## Au [Fm-3m, cubic], free-standing [110] nanowire (d = 1.33 nm), 23-atom repeat unit, axial transport at 300 K
RPBE on rescaled r²SCAN geometries results
remark: not checked against measurements
ballistic conductance (Fermi level shifted by -0.2 eV): 16.8 G₀
ballistic conductance (Fermi level shifted by -0.1 eV): 17.0 G₀
ballistic conductance (Fermi level shifted by +0.1 eV): 16.4 G₀
ballistic conductance (Fermi level shifted by +0.2 eV): 16.6 G₀

## the gas-phase dissociation BMeCl2⁺ → BCl2⁺ + CH3
ωB97M-V//ωB97X-D3(BJ) results
remark: not checked against measurements
dissociation energy at 0 K: 0.93 eV

## missing O atom near the interface of a SiO2 film on GaN(1-100), z = 1.4 Å into a-SiO2 (z = 0 at interface 2), bonding neighbors: 2 Si
HSE06 results
remark: one site in one model; this method missed its lab check
transition level above valence band of GaN (+2/0): 1.60 eV
transition level below conduction band of GaN (+2/0): 1.61 eV
transition level above valence band of amorphous SiO2 (+2/0): 2.82 eV
transition level below conduction band of amorphous SiO2 (+2/0): 4.65 eV

## gas-phase reaction Ir(C2H4)2Cp → Ir(C2H4)2 + Cp
r²SCAN-D4//PBE0-D3(BJ) results
remark: not checked against measurements
reaction enthalpy at 298 K: 335.7 kJ/mol

## monoclinic Ga2O3, Ni(i) diffusion, path: the lowest for long-range travel along one line, charge +2
PBEsol results
remark: a rival form or path lies close; not checked against measurements
migration volume (positive if pressure raises the barrier): -3.9 Å³

## Al(CH3CH(CH2)CH3)Cl* on Al/Ni-terminated NiAl(110)
rev-vdW-DF2 results
net Bader charge on the adsorbate: 0.29 e
work function change on adsorption (one adsorbate per 0.94 nm²): -0.16 eV
highest harmonic wavenumber of the adsorbate: 2997 cm-1

## W_i in amorphous Ru72B28, largest-void insertion with ionic relaxation, mean of the per-site values
r2SCAN results
remark: this method missed its lab check; a learned potential made the glass; single hops understate the barrier to diffusion
barrier of the easiest single hop: 1.89 eV

## amorphous In-Ga-Zn-O (In:Ga:Zn = 2:1:2), O atom (bonded to 2 Ga and 1 Zn; 2.61 Å from the defect) at an O vacancy holding one H (charge +1; as H on metal; the missing O was bonded to 3 In and 1 Ga; nearest metals Ga at 1.9 Å, In at 2.2 Å, In at 2.4 Å, In at 2.5 Å and Ga at 3.4 Å)
HSE06 on r²SCAN geometries results
remark: such values missed their lab check; a learned potential made the glass
quadrupole coupling C_Q of ¹⁷O: 4.36 MHz

## Pd single atom on pristine InSe monolayer, free-standing, at its most stable site
r²SCAN+rVV10 results
distance from the sheet's mid-plane: 0.29 Å
Bader charge of Pd: -0.64 e
Hirshfeld moment of Pd: 0.00 μB
net spin moment: 0 μB
shortest Pd-In distance: 2.63 Å

## zinc-blende Si0.5Ge0.5, boron at an interstitial site, atomically ordered alloy, global-minimum geometry for each charge state q
HSE06 results
remark: not checked against measurements
relaxation volume (charge +1, Fermi level at the valence band top): -0.1 Å³
relaxation volume (charge +1, Fermi level at the conduction band bottom): -2.9 Å³
slope of the formation energy with tensile biaxial strain in the (001) plane (charge +1, Fermi level at the valence band top): 1 meV/%
slope of the formation energy with tensile strain under uniaxial stress along [110] (charge +1, Fermi level at the valence band top, minimum over orientations): -8 meV/%
slope of the formation energy with tensile strain under uniaxial stress along [110] (charge +1, Fermi level at the valence band top, maximum over orientations): 9 meV/%

## zinc-blende ZnS [F-43m], Al on Zn's site, in its lowest form at each charge
HSE06 results
remark: not checked against measurements
change in formation energy at a hydrostatic volume change of -1.5% (charge +1, Fermi level at the valence band top): 15 meV
change in formation energy at a hydrostatic volume change of +1.5% (charge +1, Fermi level at the valence band top): -15 meV
change in formation energy at -2% biaxial strain in the (001) plane (charge +1, Fermi level at the valence band top): 74 meV
change in formation energy at +2% biaxial strain in the (001) plane (charge +1, Fermi level at the valence band top): 78 meV
change in formation energy at -1% strain under uniaxial stress along [110] (charge +1, Fermi level at the valence band top): 46 meV
change in formation energy at +1% strain under uniaxial stress along [110] (charge +1, Fermi level at the valence band top): 21 meV

## gaseous Mg(SiH3)2, name: bis(silyl)magnesium
ωB97X-D3(BJ) results
Hirshfeld charge on the Mg atom: 0.50 e
Hirshfeld charge on each silyl ligand: -0.25 e

## CH2C(N)CH2O(ads) → CH2C(CH2)N(ads) + O(ads) on the Cu(111) surface
optB88-vdW//rev-vdW-DF2 results
remark: not checked against measurements
reaction energy (each species adsorbed separately): 0.51 eV

## hydroxylated α-Al2O3(0001) (15.3 bridging OH/nm²), Cl atom (in Cl4Ta; bonded to Ta; accepting an H bond from O; one of 4 alike) of the adsorbed product of the step O-H* + TaCl5 → O-TaCl4* + HCl, coverage 0.73 × 10¹⁴ cm⁻²
HSE06 ΔSCF on r²SCAN+rVV10 geometries results
remark: its lab check passed, but had no case like this; the product may have lower forms
core-level Cl 2p3/2 binding energy (from the vacuum level of the adsorbate-free surface, calibrated to one measured line): 202.46 eV

## cyclic C(CHCH3)CCHCHCH adsorbed on the Ru(10-15) surface
r²SCAN+rVV10//rev-vdW-DF2 results
remark: the same calculation in rev-vdW-DF2 missed its lab check
formation energy (against CH4(g) and H2(g)): 5.64 eV

## SiH2N(CH3)2 on δ-Ni2Si(100), Ni-terminated, in the b < a < c axis setting
r²SCAN+rVV10//rev-vdW-DF2 results
remark: the same calculation in rev-vdW-DF2 missed its lab check
formation energy (against CH4(g), NH3(g), SiH4(g) and H2(g)): -0.95 eV

## Y + Pb system (two neutral atoms in free space), lowest state found, E(AB) − E(A) − E(B)
scalar-relativistic PBE0 results
remark: not checked against measurements
interaction energy (0.8 Å apart): 730.9 eV
interaction energy (0.9 Å apart): 451.2 eV
interaction energy (1 Å apart): 287.1 eV

## low quartz (SiO2), defect pair of carbon incorporated on the oxygen sublattice and aluminum incorporated on the silicon sublattice, defect charge +1, C1 point symmetry
RPBE at r²SCAN's lattice results
bond length C-O (at the defect): 1.296 Å

## *AlH(CH3)2I → *AlH(CH3)I + *CH3 on the Al-terminated (110) facet of Al3Ta
RPBE//rev-vdW-DF2 results
remark: this method puts whole depositions too far uphill
reaction energy (each species adsorbed separately): -0.27 eV

## wurtzite AlN doped with 25% Cr on the cation sites, stress-free, one Al36Cr12N48 SQS, homogeneous ferroelectric reversal along the path through the layered-hexagonal nonpolar reference
PBEsol results
remark: not checked against measurements; a structure has almost no gap, so the k-mesh may be too coarse; an electronic state is unsure
switching barrier: 73.3 meV per formula unit
energy of the reversed state relative to the start, with the dopants left in place: 2.5 meV per formula unit

## PbCuLa [P63/mmc, hexagonal], cell and coordinates from the r²SCAN meta-GGA
r2SCAN results
ballistic conductance per area (across the (0001) plane): 0.0757 ×10¹⁵ S/m²
ballistic conductance per area (across the (10-10) plane): 0.127 ×10¹⁵ S/m²
ballistic conductance per area (across the (11-20) plane): 0.130 ×10¹⁵ S/m²
ballistic conductance per area (across the (10-11) plane): 0.122 ×10¹⁵ S/m²

## amorphous In-Zn oxide (In:Zn = 1:2), O atom (bonded to 4 Zn; 3.04 Å from the defect) at interstitial H (charge -1; as a hydroxyl; nearest metals Zn at 2.3 Å, Zn at 2.4 Å, Zn at 2.5 Å, In at 2.8 Å and Zn at 3.0 Å)
r2SCAN results
remark: not checked against measurements; a learned potential made the glass; metals trap two of the electrons, and in HSE06 such forms are almost never as stable as charge +1; without the cell's charged background, about 0.2 eV higher per unit of positive charge; with the core hole its sign may differ
initial-state O 1s binding-energy shift (relative to its element's mean in the defect-free film): 0.03 eV
initial-state O 1s binding-energy shift (relative to the same atom without the defect): -0.14 eV

## gas-phase reaction GaMe2(OtBu) → GaMe2(OH) + Me2C=CH2
ωB97M-V//PBE0-D3(BJ) results
remark: not checked against measurements
activation enthalpy at 298 K (one step): 251.9 kJ/mol
Gibbs energy of activation at 298 K and 1 bar (one step): 248 kJ/mol
Gibbs energy of activation at 500 K and 1 bar (one step): 246 kJ/mol
Gibbs energy of activation at 700 K and 1 bar (one step): 244 kJ/mol

## bare (110)-oriented tungsten surface, ordered monolayer of the carboxylic acid C13H26O2 (R-COOH → RCOO* + ½ H2, R = dodecyl), 4.04 molecules/nm², 2 per cell
BEEF-vdW on rev-vdW-DF2 geometries results
remark: this kind of calculation missed its lab check; such changes were mostly too negative
change in work function on coating: -1.97 eV